First-principles data

Crystal & Symmetry & System & Method & Remark & Result \\
\hline
reaction Ru(dmbd)(CO)3* → Ru(CH3C(CH)C(CH2)CH3)(CO)3* + H* on Ru(10-15) precovered with 1.2 dmbd per nm² & - & 1.69 nm² cell, dmbd: 2,3-dimethylbutadiene & RPBE//rev-vdW-DF2 & - & E_a,app (from the gas-phase reactant) -0.02 eV \\
zinc-blende AlAs & - & He hopping between interstitial positions, path: the lowest for long-range travel, charge 0 & PBEsol & not checked against measurements & migration energy ΔE_m 0.66 eV; migration volume (positive if pressure raises the barrier) 2.7 Å^3; rate of change of the diffusion barrier with equibiaxial tensile strain in the (001) plane -12 meV/%; minimum strain derivative of the migration barrier over orientations, uniaxial stress along [110] (tensile strain positive) -22 meV/%; maximum strain derivative of the migration barrier over orientations, uniaxial stress along [110] (tensile strain positive) 10 meV/% \\
amorphous indium gallium oxide with an atomic In:Ga ratio of 2:1 & - & In atom (neighbours O at 2.08, 2.12, 2.17, 2.20, 2.21 and 2.62 Å; nearest metal Ga at 3.13 Å; 2.52 Å from the defect) at an O vacancy (charge +2; the missing O was bonded to 3 In and 1 Ga; nearest metals In at 2.4 Å, Ga at 2.5 Å, In at 2.5 Å, In at 2.6 Å and Ga at 3.3 Å) & r2SCAN & not checked against measurements; a learned potential made the glass; includes a lasting rearrangement of the glass; without the cell's charged background, about 0.2 eV higher per unit of positive charge; with the core hole its sign may differ & initial-state In 1s core-level binding energy shift relative to the In average in the defect-free film 0.10 eV; initial-state In 1s core-level binding energy shift relative to the same atom in the defect-free structure 0.50 eV \\
sphalerite ZnTe & - & Si replacing Te, 1×10²⁰ cm⁻³ of defects in the -2 charge state, neglecting phonon-carrier scattering & PBEsol (partly with r2SCAN force constants) + T-matrix and Boltzmann transport & the same calculation in r2SCAN missed its lab check on dopants that give free carriers; the change in the bonds probably reaches beyond the atoms calculated & κ_lat at 300 K with the defects modeled as pure mass disorder 17.8 W/mK \\
gas-phase reaction Ir(Me-amd)(CO)2 + CH3 → Ir(CH3NC(CH2)NCH3)(CO)2 + CH4 & - & Me-amd: N,N'-dimethylacetamidinate & ωB97X-D3(BJ) & - & Hirshfeld stockholder charge on the first product's iridium atom 0.07 e; C-H distance (new bond, second product) 1.10 Å; Mayer bond order (MBO) of the newly formed C–H bond in the second product 1.00; net charge on C in the second product from Hirshfeld population analysis -0.17 e \\
GaN(10-10), with one NH2 on each top Ga and one H on each top N & - & reaction N-GaMe2* + N → N-GaMe(CH2)* + NH (hydrogen abstraction by a radical; following N-H* + GaMe3 → N-GaMe2* + CH4; the grafted Ga is bonded to one N and one NH2 of the surface), 0.99 nm² cell & r2SCAN+rVV10 & - & ZPE contribution to E_a (from the adsorbed state) -0.18 eV; ΔE_ZPE of the TS, referenced to infinitely separated reactants -0.17 eV; reaction zero-point energy change ΔZPE (infinitely separated reactants to infinitely separated products) -0.16 eV \\
OH adsorbed on hydroxylated monoclinic ZrO2(-111), with 2.3 terminal OH, 2.3 bridging OH and 2.3 H2O per nm² & - & coverage 0.75 per nm², intact & r2SCAN+rVV10 & - & net Bader charge of the adsorbate -0.67 e; adsorbate-induced shift of the vacuum level -0.02 eV; adsorbate magnetic moment, Hirshfeld spin analysis, magnitude 0.00 μB \\
single B atom inserted into amorphous Ru50Ta50 & - & in one cell, at the most stable site, with nearby atoms Ru 2.11, Ru 2.14, Ru 2.19, Ru 2.31, Ta 2.37, Ta 2.46, Ta 2.55, Ta 2.80 Å away & r2SCAN & a learned potential made the glass & vibration frequency of the softest of the three boron modes in a static host 441 cm^-1; rigid-host ν_vib(B) for the middle of the three modes 472 cm^-1; B vibrational frequency (frozen host, highest of three modes) 627 cm^-1 \\
hydroxyl-terminated wurtzite ZnO(0001) with bridging OH at a surface density of 5.6 nm⁻² & - & C atom (bonded to 3 H and N; one of 2 alike) of intact adsorbed SiMe3(NMe2), areal coverage of 0.92 per square nanometer & r2SCAN+rVV10 & the slab has an unscreened polarization field; a bond of the surface opens & shortest C–H bond length 1.09 Å; maximum C–H bond length 1.10 Å; bonded C–N distance 1.49 Å; height above the topmost non-hydrogen atom of the adsorbate-free surface 1.5 Å \\
free-standing wurtzite (P6_3mc) GaN(10-10) slab with 6 cation layers & - & unpassivated slab, 2×1 in-plane supercell, 1 Y in place of Ga per 33 Å², dopants in the second cation plane & LDA on r2SCAN+rVV10 geometries & not checked against measurements & solution energy (taking up rock-salt YN and giving off wurtzite GaN) 1.135 eV per Y; E_vac offset change vs. undoped film (dopant-side face − far face) -0.50 eV \\
clean NiSi(010) slab (Miller indices referred to the Pnma cell with b shortest) & - & N atom (in C6H18N3Sn; bonded to 2 C and Sn, and to Si of the surface; N-C 1.48 to 1.49 Å, N-Sn 2.39 Å, N-surface Si 1.86 Å) of reacted Sn(NMe2)4 (split into C6H18N3Sn (on Ni and Si) and C2H6N (on Si)), areal coverage of 0.44 per square nanometer & r2SCAN+rVV10 & the thin slab distorts; the surface is metastable, as it has a lower form; other products may be lower & height above the topmost non-hydrogen atom of the adsorbate-free surface 1.9 Å \\
decomposition of adsorbed SiHI3 to adsorbed SiHI2 and adsorbed I on silicon-terminated HfSi(210) (indexed with b < c < a) & - & - & optB88-vdW//rev-vdW-DF2 & the same calculation in rev-vdW-DF2 missed its lab check; it probably has a faster way to split; further bonds break past the saddle & E_a,app (from the gas-phase reactant) -2.52 eV \\
MnCl2(10-14) slab & - & reaction MnH* + Cl* → Mn vacancy + MnHCl(g) at a top Mn atom (originally bonded to 5 Cl), 1.58 nm^2 surface supercell & r2SCAN+rVV10 & not checked against measurements & desorption energy (E_des) of the etch product 2.52 eV \\
amorphous WO3 & - & one Ar atom, at one cell's lowest site, centred 3.2 Å from the nearest atom of the undisturbed glass, closest contact Ar to O 3.26 Å & r2SCAN+rVV10 & not checked against measurements; a learned potential made the glass; bonds of the glass change; its cells are open ones, with large voids; counted from a lower form of the glass & incorporation energy E_inc (free-gas reference, negative means bound) -0.25 eV; zero-point vibrational energy (ZPVE) correction to the solution energy 0.01 eV \\
SiHCl3 adsorbate on a clean AlN(10-10) substrate & - & non-dissociative adsorption, θ = 1.08 nm⁻² & r2SCAN+rVV10 & partly dissociated, with a bond stretched by over 18%; at best metastable, as a reacted form is lower in r2SCAN+rVV10 & net Bader charge of the adsorbate -0.13 e; adsorbate-induced shift of the vacuum level 0.49 eV \\
antipolar orthorhombic Pbca ZrO2 with cation fractions of 6.25% lanthanum and 3.12% tungsten & - & zero stress, one Zr29La2WO64 special quasirandom structure (SQS) & LDA & not checked against measurements & computed band-gap energy (counting any defect levels) 2.58 eV \\
amorphous In-Zn oxide (In:Zn = 2:1) & - & O atom (bonded to 3 In and 1 Zn; 3.17 Å from the defect) at an O vacancy (charge 0; the missing O was bonded to 3 In and 1 Zn; nearest metals In at 1.7 Å, In at 2.2 Å, Zn at 2.3 Å, In at 2.7 Å and Zn at 3.4 Å) & HSE06 on r2SCAN geometries & such values missed their lab check; a learned potential made the glass; it may ionize in a larger cell & oxygen-17 quadrupolar coupling C_Q -3.76 MHz \\
2×1-reconstructed silicon (100) surface with each dimer capped by one NH2 and one H, every NH2 at the same end along the row & - & reaction N-H* + ZrCp(NMe2)3 → N-Zr(C5H5)(NMe2)2* + HNMe2 (first ligand exchange), slab area 1.18 nm² per cell & HSE06-D3(BJ)//r2SCAN+rVV10 with a ωB97M-V cluster correction & not checked against measurements & reactant adsorption energy (negative if bound) -0.80 eV; ΔE_rxn (separated reactants → separated products) -0.78 eV; relative energy of the adsorbed product state before desorption (separated reactants = 0) -1.04 eV; energy cost of releasing the product molecule from the surface into the gas phase 0.27 eV \\
YAl3N4 & Cm & Cd replacing Y, alloy with an ordered atomic arrangement & DD-RSH-CAM & this charge state isn't settled & nearest-neighbor Cd-N distance (charge state +3) 2.09 Å; displacement of Cd from the lattice site in charge state +3 0.43 Å; nearest-neighbor Cd-N distance (charge state 0) 2.15 Å; displacement of Cd from the lattice site in charge state 0 0.17 Å; nearest-neighbor Cd-N distance (charge state -1) 2.15 Å; displacement of Cd from the lattice site in charge state -1 0.07 Å \\
In2O3 with an amorphous structure & - & In atom (bonded to 5 O; to 4 O without the defect; 3.52 Å from the defect) at interstitial H (charge -1; as a hydroxyl; nearest metals In at 2.6 Å, In at 2.7 Å, In at 2.8 Å, In at 3.5 Å and In at 3.6 Å) & LAK on r2SCAN geometries & such values missed their lab check, which had only other elements; a learned potential made the glass; the structure isn't a minimum in HSE06; it may ionize in a larger cell; metals trap two of the electrons, and in HSE06 such forms are almost never as stable as charge +1; includes a lasting rearrangement of the glass; the sign means little, as η is near 1 & C_Q(¹¹⁵In) 222 MHz \\
reaction Cu(acac)2* + H* → Cu(acac)* + Hacac* on Al/Cu-terminated η2-CuAl(001) (axes b < c < a) & - & Hacac: acetylacetone (enol), acac: acetylacetonate & rev-vdW-DF2 & this method missed its lab check; the path's real top is probably higher; only an estimate, as no saddle converged & energy barrier measured from the isolated adsorbed reactants 1.53 eV \\
reaction Si2Cl6* → 2 SiCl3* on Si-terminated PtSi(011) (axes b < a < c) precovered with 5.7 Cl per nm² & - & cell cross-section 1.58 nm^2 & optB88-vdW//rev-vdW-DF2 & the same calculation in rev-vdW-DF2 missed its lab check on clean surfaces' barriers; the layer rearranges into a higher form than its reference, and a lower one may exist; a lower path, on which other bonds change too, may exist; the clean surface's value is doubtful; it binds differently on the clean surface & change in transition-state energy from the clean surface, with both energies relative to the gas 3.42 eV \\
clean (110)-oriented GaAs surface & - & reaction Sb(CH3)3(g) → Sb(CH3)2* + CH3* (dissociative adsorption; Sb(CH3)2 goes to the As atom and CH3 to the Ga atom) at two bonded surface atoms (bare Ga and bare As), periodic surface cell, 1.35 nm² & r2SCAN+rVV10 & this method missed its lab check on barriers; a higher saddle may lie on the way & activation barrier relative to the adsorbed state 1.84 eV; transition state energy with respect to the isolated reactants 0.70 eV; backward reaction barrier 2.06 eV \\
4-atom Al nanocluster on a single-layer 1T-HfS2 nanosheet & - & most favorable adsorption geometry found, cluster unreacted with the surface & HSE06+D3(BJ)//r2SCAN+rVV10 & the same calculation in r2SCAN+rVV10 missed its lab check & cohesive energy per atom of the adsorbed cluster, including its bonding to the surface, vs. free atoms (positive = bound) 2.48 eV; dissociation energy into adsorbed 2-atom and 2-atom clusters 0.52 eV \\
B adatom on W(211) & - & - & transition-state theory on RPBE with PBEsol's prefactor & the same calculation in r2SCAN+rVV10 missed its lab check on barriers; the saddle lies beneath the surface; the prefactor is assumed, and may be tenfold off & k_hop,2 per path, second-easiest direction (T = 25 °C) 2.9e-12 s⁻¹; k_hop,2 per path, second-easiest direction (T = 100 °C) 2.6e-07 s⁻¹; k_hop,2 per path, second-easiest direction (T = 250 °C) 0.11 s⁻¹; k_hop,2 per path, second-easiest direction (T = 400 °C) 160 s⁻¹ \\
bare Pd(111) & - & Mg atom (in C5H5Mg; bonded to 5 C, and to 3 Pd of the surface) of reacted MgCp2 (split into C5H5Mg (on Pd) and C5H5 (on Pd)), coverage 0.95 per nm² & r2SCAN on r2SCAN+rVV10 geometries & other products may be lower & Bader atomic charge q(Mg) in the electronic ground state 1.57 e; Mg Bader charge (core-hole state, incl. hole charge) 1.57 e; gain in QTAIM electron population of the adsorbate due to the core hole (exaggerates the charge transfer) 0.94 \\
near-interface N_O in an a-HfO2/a-In3GaZn2O8 stack & - & 6.4 Å into the amorphous In3GaZn2O8 from interface 1, at a site bonded to 1 Ga + 2 In + 1 Zn, Fermi level at the VBM of amorphous In3GaZn2O8, against N2 molecules and O2 molecules & HISS & one site in one model; not checked against measurements & formation energy of the defect with charge q = 0 5.02 eV; formation energy of the defect with charge q = -1 7.41 eV \\
S_Si at the coincidence interface of tetragonal MoSi2(110) with α-quartz SiO2(0001) terminated by O & - & area per solute 1.59 nm², supercell with 9:7 surface cells, rotation angle 19°, in-plane strains in SiO2 of 4.4% and 4% & PBEsol & the same calculation in r2SCAN missed its lab check; an idealized interface, with no sites tried inside the SiO2; the partner has distorted; the conductor would break within itself first; the fracture surfaces are metastable; the bare oxygen-rich face may have a lower form & change in Griffith work of interfacial separation per solute atom (Rice-Wang, negative if embrittling), solute on the MoSi2 fracture surface -1.64 eV \\
product complex for the gas-phase ligand-exchange reaction SnCl2 + Al(C2H5)3 → Sn(C2H5)Cl + Al(C2H5)2Cl & - & S = 0 & ωB97X-D3(BJ) & - & entropy change from the isolated reactants at 298 K and 1 bar -177.2 J/(mol K); Cl–Al distance for the extra bond between the two reactants 2.30 Å; Mayer bond order (MBO) of the additional Cl–Al bond linking the reactants 0.63; Hirshfeld partial charge summed over the first reactant's atoms 0.10 e \\
bare (100)-oriented germanium surface with asymmetric dimers in a primitive (2×2) pattern & - & surface Ge atom (bonded to 3 Ge, and to S of the adsorbate; 0.7 Å below the adsorbate-free surface's top heavy atom) beside intact adsorbed MeSH, areal coverage of 0.78 per square nanometer & r2SCAN+rVV10 & - & smallest bond length d(Ge–Ge) 2.47 Å; length of the longest germanium–germanium bond 2.56 Å; surface–adsorbate Ge–S bond length 2.45 Å \\
GaN in the flat-layer P6_3/mmc-type hexagonal structure (planarity imposed), with Mg on 16.7% and Si on 16.7% of cation sites & - & ε_xx = ε_yy = -2% referred to the wurtzite phase's (0001) plane, one SQS realization, Ga32Mg8Si8N48 & r2SCAN & not checked against measurements & lattice parameter a 3.108 Å; unit-cell dimension along the c axis 5.395 Å \\
rhombohedral Bi2Te3 & R-3m & In on Bi's site & HSE06 & spin-orbit coupling matters here, and is left out; a charge may not be stable; this method missed its lab check & acceptor level (0/1-) above E_v 0.84 eV; acceptor level (0/1-) below E_c 0.03 eV; double acceptor level (1-/2-) above E_v 0.86 eV; double acceptor level (1-/2-) below E_c 0.00 eV \\